Calculated properties

Hf3CN2 (P2/m), B substituting for N (site 2 of 3), 1 in 8
functional: LDA
remark: doubtful: it includes the strain energy of another functional's geometry
substitutional energy: 3.4 eV

Al$_{4}$AsP$_{3}$ (#160), In-for-Al substitution (In$_{\mathrm{Al}}$) (site 3 of 4), on 1 of 16 sublattice sites
functional: r2SCAN
remark: doubtful: it includes the strain energy of another functional's geometry
substitutional energy: 0.8 eV

Cu$_{2}$O (#134), F-for-O substitution (F$_{\mathrm{O}}$), +0.8% biaxial strain in the (001) plane, 1/8 doping
functional: SevenNet-0 (machine-learned potential)
substitutional energy: 0.3 eV

ScNi2 (Fd-3m), Cu substituting for Ni, 1 in 16
functional: LDA
remark: doubtful: it includes the strain energy of another functional's geometry
substitutional energy: 0.5 eV

Hf2VTiSi4 (Pm), Mo substituting for V, 1 in 4
functional: PBEsol
substitutional energy: 0.2 eV

HfN$_{4}$Ti$_{2}$Zr (#139), Mo-for-Hf substitution (Mo$_{\mathrm{Hf}}$), on 1 of 4 sublattice sites
functional: PBE
remark: doubtful: it includes the strain energy of another functional's geometry
substitutional energy: 3.1 eV

rhombohedral BiFeO$_{3}$ (#161), Sn-for-Bi substitution (Sn$_{\mathrm{Bi}}$), on 1 of 6 sublattice sites
functional: PBE
substitutional energy: 0.1 eV

HfPdSi (Pnma), Al substituting for Si, 1 in 8
functional: PBEsol
remark: doubtful: it includes the strain energy of another functional's geometry
substitutional energy: 1.2 eV

AlGa$_{2}$N$_{3}$ (#156), Hg-for-Ga substitution (Hg$_{\mathrm{Ga}}$) (site 2 of 2), on 1 of 8 sublattice sites
functional: MACE-MPA-0 (machine-learned potential)
substitutional energy: 5.0 eV

MgPb$_{2}$ (#187), Bi-for-Pb substitution (Bi$_{\mathrm{Pb}}$) (next to 6 Mg and 6 Pb), on 1 of 16 sublattice sites
functional: PET-OMAD-S (machine-learned potential)
substitutional energy: -0.1 eV

MoTe$_{4}$Ti (#187), As-for-Te substitution (As$_{\mathrm{Te}}$) (next to 3 Ti), on 1 of 16 sublattice sites
functional: rev-vdW-DF2
substitutional energy: 0.8 eV

MgGeN2 (P3m1), Al substituting for Ge, 1 in 9
functional: PET-OMat-S (machine-learned potential)
substitutional energy: -1.5 eV

Al3P2As (Imm2), Pb substituting for Al (next to 1 As and 3 P), 1 in 15
functional: LDA
substitutional energy: 2.4 eV

GdLiSe$_{2}$ (#166), Zr-for-Gd substitution (Zr$_{\mathrm{Gd}}$), on 1 of 7 sublattice sites
functional: PBEsol
substitutional energy: 1.6 eV

In$_{3}$Pd$_{2}$ (#164), Sn-for-In substitution (Sn$_{\mathrm{In}}$) (11-fold site), on 1 of 18 sublattice sites
functional: PBEsol
remark: doubtful: it includes the strain energy of another functional's geometry
substitutional energy: 0.2 eV

PdSi (P213), Ga substituting for Si, 1 in 16
functional: PET-OMAD-S (machine-learned potential)
substitutional energy: -0.6 eV

InTe (I4/mcm), Se substituting for Te, under +1% of biaxial strain in the (001) plane, 1 in 16
functional: PBE
remark: doubtful: it includes the strain energy of another functional's geometry
substitutional energy: -0.4 eV

Ge$_{7}$Sn (#156), As-for-Ge substitution (As$_{\mathrm{Ge}}$) (site 6 of 7), on 1 of 28 sublattice sites
functional: MACE-MPA-0 (machine-learned potential)
substitutional energy: 0.1 eV

CSnTi$_{2}$ MAX phase, Sb-for-Sn substitution (Sb$_{\mathrm{Sn}}$), ε$_{biaxial}$ = +1.6%, strain plane (0001) in the ordered-cell basis, doping level 1/8
functional: MACE-MPA-0 (machine-learned potential)
substitutional energy: -0.1 eV

Mg$_{2}$SeTe (#115), Br-for-Te substitution (Br$_{\mathrm{Te}}$), on 1 of 8 sublattice sites
functional: PBEsol
remark: doubtful: it includes the strain energy of another functional's geometry
substitutional energy: 0.4 eV

GaIn$_{3}$S$_{2}$Se$_{2}$ (#156), Te-for-Se substitution (Te$_{\mathrm{Se}}$) (site 1 of 2), on 1 of 8 sublattice sites
functional: PET-MAD-S 1.6+D3(BJ) (machine-learned potential)
substitutional energy: 0.7 eV

CaF2-type CoSi$_{2}$, Bi-for-Si substitution (Bi$_{\mathrm{Si}}$), on 1 of 16 sublattice sites
functional: r²SCAN+SOC
substitutional energy: 3.5 eV

GeRu$_{4}$Si$_{3}$ (#146), Mn-for-Ru substitution (Mn$_{\mathrm{Ru}}$) (next to 1 Ge, 6 Ru and 6 Si), on 1 of 16 sublattice sites
functional: MACE-MPA-0 (machine-learned potential)
substitutional energy: 0.1 eV

GeO$_{8}$Sn$_{3}$ (#71), Ga-for-Sn substitution (Ga$_{\mathrm{Sn}}$) (site 1 of 2), on 1 of 6 sublattice sites
functional: MACE-MPA-0 (machine-learned potential)
substitutional energy: 0.8 eV